At the r²SCAN level, KAlP (C2/m, monoclinic) shows an E_f of -0.62 eV atom⁻¹.